DFT results

formula, symmetry, functional, result
Ca2HgAs2, Cmc21, r2SCAN+rVV10, "electrons per atom (filled shells, Hg 5d) 9.9; band centre from the valence band top (filled shells, Hg 5d) -7.55 eV; electrons per atom (filled shells, As 4s) 1.8; band centre from the valence band top (filled shells, As 4s) -10.51 eV; electrons per atom (filled shells, As 4p) 4.7; band centre from the valence band top (filled shells, As 4p) -2.06 eV"
Janus SnSeS, -, r2SCAN+rVV10, "electrons per atom (filled shells, Sn 5s) 1.2; band centre from the valence band top (filled shells, Sn 5s) -7.52 eV; electrons per atom (filled shells, Sn 5p) 2.0; electrons per atom (filled shells, Se 4p) 4.4; band centre from the valence band top (filled shells, Se 4p) -1.83 eV; electrons per atom (filled shells, S 3p) 4.5"
RbSb, "P2_12_12_1, #19", r2SCAN+rVV10, "electrons per atom (filled shells, Rb 4p) 6.0; band centre from the valence band top (filled shells, Rb 4p) -12.15 eV; electrons per atom (filled shells, Sb 5s) 1.7; band centre from the valence band top (filled shells, Sb 5s) -8.67 eV; electrons per atom (filled shells, Sb 5p) 3.9; band centre from the valence band top (filled shells, Sb 5p) -1.82 eV"
C26H8F2N4S4, P-1, r2SCAN+rVV10, "electrons per atom (filled shells, C 2p) 2.6; band centre from the valence band top (filled shells, C 2p) -5.53 eV; electrons per atom (filled shells, H 1s) 0.7; band centre from the valence band top (filled shells, H 1s) -6.68 eV; electrons per atom (filled shells, N 2p) 3.5; band centre from the valence band top (filled shells, N 2p) -4.04 eV"
Rb2AgHgF6, "Fm-3m, #225", DFT (r2SCAN), "electrons per atom (filled shells, Rb 4p) 6.0; band centre from the Fermi level (filled shells, Rb 4p) -9.57 eV; electrons per atom (filled shells, Ag 4d) 9.4; band centre from the Fermi level (filled shells, Ag 4d) -2.66 eV; electrons per atom (filled shells, Hg 5d) 9.8; band centre from the Fermi level (filled shells, Hg 5d) -5.31 eV"
Ba3(Te2O5)(TeO3)Br2, "Pnma, #62", DFT (r2SCAN), "electrons per atom (filled shells, Br 4p) 5.7; band centre from the valence band top (filled shells, Br 4p) -0.88 eV; electrons per atom (filled shells, O 2p) 5.1; band centre from the valence band top (filled shells, O 2p) -2.06 eV"
Sr2NBr, "P6_3/mmc, #194", r2SCAN+rVV10, "electrons per atom (filled shells, N 2p) 4.9; band centre from the valence band top (filled shells, N 2p) -0.32 eV; electrons per atom (filled shells, Br 4p) 5.7; band centre from the valence band top (filled shells, Br 4p) -4.19 eV"
double hexagonal close-packed Ce, -, DFT (r2SCAN), "electrons per atom (filled shells, Ce 5d) 2.5; band centre from the Fermi level (filled shells, Ce 5d) -1.34 eV; electrons per atom (filled shells, Ce 4f) 1.1; band centre from the Fermi level (filled shells, Ce 4f) -0.58 eV"
Pt3Ga2Ge, "P2_1/m, #11", DFT (r2SCAN), "electrons per atom (filled shells, Ge 4s) 1.5; band centre from the Fermi level (filled shells, Ge 4s) -9.09 eV; electrons per atom (filled shells, Ge 4p) 2.6; band centre from the Fermi level (filled shells, Ge 4p) -4.57 eV"
MnNbVSe4, Cm, DFT (r2SCAN), "electrons per atom (filled shells, Mn 3d) 5.4; band centre from the Fermi level (filled shells, Mn 3d) -3.75 eV; electrons per atom (filled shells, Nb 4d) 4.1; band centre from the Fermi level (filled shells, Nb 4d) -3.39 eV; electrons per atom (filled shells, V 3d) 3.8; band centre from the Fermi level (filled shells, V 3d) -2.07 eV"
Li2RhCl6, "P2_1/c, #14", DFT (r2SCAN), "electrons per atom (filled shells, Rh 4d) 7.4; band centre from the valence band top (filled shells, Rh 4d) -2.81 eV; electrons per atom (filled shells, Cl 3p) 5.4; band centre from the valence band top (filled shells, Cl 3p) -2.07 eV"
Tl2LaMnBr8, "P-1, #2", r2SCAN+U+rVV10, "electrons per atom (filled shells, Tl 6s) 1.9; band centre from the valence band top (filled shells, Tl 6s) -3.42 eV; electrons per atom (filled shells, Tl 6p) 0.8; electrons per atom (filled shells, La 5d) 1.6; electrons per atom (filled shells, La 4f) 0.2; band centre from the valence band top (filled shells, La 4f) -1.27 eV"
GdCuAl3, I4mm, DFT (r2SCAN), "electrons per atom (filled shells, Gd 5d) 2.4; band centre from the Fermi level (filled shells, Gd 5d) -2.17 eV; electrons per atom (filled shells, Gd 4f) 7.0; band centre from the Fermi level (filled shells, Gd 4f) -5.34 eV; electrons per atom (filled shells, Cu 3d) 9.7; band centre from the Fermi level (filled shells, Cu 3d) -3.86 eV"
La3BiSn4O14, "R-3m, #166", DFT (r2SCAN), "electrons per atom (filled shells, La 5d) 1.1; band centre from the valence band top (filled shells, La 5d) -2.23 eV; electrons per atom (filled shells, La 4f) 0.2; band centre from the valence band top (filled shells, La 4f) -1.30 eV; electrons per atom (filled shells, Bi 6s) 1.9; band centre from the valence band top (filled shells, Bi 6s) -7.73 eV"
M-SbOF, -, r2SCAN+rVV10, "electrons per atom (filled shells, Sb 5s) 1.6; band centre from the valence band top (filled shells, Sb 5s) -5.66 eV; electrons per atom (filled shells, Sb 5p) 1.4; band centre from the valence band top (filled shells, Sb 5p) -3.49 eV; electrons per atom (filled shells, O 2p) 5.0; band centre from the valence band top (filled shells, O 2p) -3.15 eV"
CaY2Si2S8, Cc, DFT (r2SCAN), "electrons per atom (filled shells, Y 4d) 1.6; electrons per atom (filled shells, Si 3p) 2.2; electrons per atom (filled shells, S 3p) 4.8; band centre from the valence band top (filled shells, S 3p) -2.14 eV"
Sc2Hf4Sn3N3, "C2/c, #15", DFT (r2SCAN), "electrons per atom (filled shells, Sn 5p) 2.8; band centre from the Fermi level (filled shells, Sn 5p) -3.58 eV; electrons per atom (filled shells, N 2p) 4.1; band centre from the Fermi level (filled shells, N 2p) -5.55 eV"
Tl2CuHgCl6, C2/m, r2SCAN+U+rVV10, "electrons per atom (filled shells, Tl 6s) 2.0; band centre from the valence band top (filled shells, Tl 6s) -2.88 eV; electrons per atom (filled shells, Tl 6p) 0.7; electrons per atom (filled shells, Cu 3d) 9.4; band centre from the valence band top (filled shells, Cu 3d) -3.50 eV; electrons per atom (filled shells, Hg 5d) 9.9"
Ag2Zn2Ga7, "C2/c, #15", DFT (r2SCAN), "electrons per atom (filled shells, Ag 4d) 9.8; band centre from the Fermi level (filled shells, Ag 4d) -5.28 eV; electrons per atom (filled shells, Zn 3d) 9.9; band centre from the Fermi level (filled shells, Zn 3d) -7.83 eV; electrons per atom (filled shells, Ga 4s) 1.2; band centre from the Fermi level (filled shells, Ga 4s) -6.28 eV"
Tl3BiPu3Se8, "R-3m, #166", r2SCAN+rVV10, "electrons per atom (filled shells, Tl 6s) 1.9; band centre from the Fermi level (filled shells, Tl 6s) -4.73 eV; electrons per atom (filled shells, Tl 6p) 0.9; electrons per atom (filled shells, Bi 6s) 2.0; band centre from the Fermi level (filled shells, Bi 6s) -10.29 eV; electrons per atom (filled shells, Bi 6p) 2.2"
MnPd14Te, "Amm2, #38", DFT (r2SCAN), "electrons per atom (filled shells, Te 5p) 3.8; band centre from the Fermi level (filled shells, Te 5p) -5.75 eV"
BaYS2F, P4/mmm, r2SCAN+rVV10, "electrons per atom (filled shells, F 2p) 5.6; band centre from the valence band top (filled shells, F 2p) -5.36 eV"
Ta6W5Ir, Immm, DFT (r2SCAN), "electrons per atom (filled shells, Ta 5d) 4.0; band centre from the Fermi level (filled shells, Ta 5d) -2.51 eV; electrons per atom (filled shells, W 5d) 5.0; band centre from the Fermi level (filled shells, W 5d) -2.22 eV; electrons per atom (filled shells, Ir 5d) 7.8; band centre from the Fermi level (filled shells, Ir 5d) -3.82 eV"
BaZnGa, "Cmce, #64", DFT (r2SCAN), "electrons per atom (filled shells, Ba 5p) 6.0; band centre from the Fermi level (filled shells, Ba 5p) -13.77 eV; electrons per atom (filled shells, Zn 3d) 10; band centre from the Fermi level (filled shells, Zn 3d) -7.23 eV; electrons per atom (filled shells, Ga 4s) 1.5; band centre from the Fermi level (filled shells, Ga 4s) -5.92 eV"
U2CmO6, "Cc, #9", r2SCAN+U, "electrons per atom (filled shells, Cm 5f) 7.1; band centre from the valence band top (filled shells, Cm 5f) -2.25 eV; electrons per atom (filled shells, O 2p) 4.7; band centre from the valence band top (filled shells, O 2p) -4.31 eV"
TiNiAl, "Amm2, #38", DFT (r2SCAN), "electrons per atom (filled shells, Ti 3d) 2.9; band centre from the Fermi level (filled shells, Ti 3d) -1.57 eV; electrons per atom (filled shells, Ni 3d) 8.8; band centre from the Fermi level (filled shells, Ni 3d) -2.33 eV; electrons per atom (filled shells, Al 3p) 2.6; band centre from the Fermi level (filled shells, Al 3p) -3.41 eV"
Eu2SiO3Cl2, "I4/m, #87", DFT (r2SCAN), "electrons per atom (filled shells, Eu 5d) 0.8; band centre from the valence band top (filled shells, Eu 5d) -6.28 eV; electrons per atom (filled shells, Eu 4f) 7.0; band centre from the valence band top (filled shells, Eu 4f) -0.15 eV; electrons per atom (filled shells, Si 3p) 0.8; band centre from the valence band top (filled shells, Si 3p) -8.20 eV"
Ca2TiPd3Sb4, "P-4m2, #115", DFT (r2SCAN), "electrons per atom (filled shells, Ti 3d) 2.9; band centre from the Fermi level (filled shells, Ti 3d) -1.64 eV; electrons per atom (filled shells, Pd 4d) 9.5; band centre from the Fermi level (filled shells, Pd 4d) -3.36 eV; electrons per atom (filled shells, Sb 5s) 1.7; band centre from the Fermi level (filled shells, Sb 5s) -9.83 eV"
Pb2NiUS5, Cmc21, DFT (r2SCAN), "electrons per atom (filled shells, U 5f) 2.9; band centre from the Fermi level (filled shells, U 5f) -1.25 eV; electrons per atom (filled shells, S 3p) 4.6; band centre from the Fermi level (filled shells, S 3p) -3.15 eV"
MgRu2O6, "P321, #150", DFT (r2SCAN), "electrons per atom (filled shells, Ru 4d) 5.6; band centre from the Fermi level (filled shells, Ru 4d) -4.56 eV; electrons per atom (filled shells, O 2p) 4.9; band centre from the Fermi level (filled shells, O 2p) -3.96 eV"
MgPd9Cu2, P4/mmm, DFT (r2SCAN), "electrons per atom (filled shells, Pd 4d) 9.4; band centre from the Fermi level (filled shells, Pd 4d) -2.65 eV; electrons per atom (filled shells, Cu 3d) 9.8; band centre from the Fermi level (filled shells, Cu 3d) -2.09 eV"
SrY3Ru, "Pmma, #51", DFT (r2SCAN), "electrons per atom (filled shells, Y 4d) 2.0; band centre from the Fermi level (filled shells, Y 4d) -1.44 eV; electrons per atom (filled shells, Ru 4d) 7.5; band centre from the Fermi level (filled shells, Ru 4d) -2.28 eV"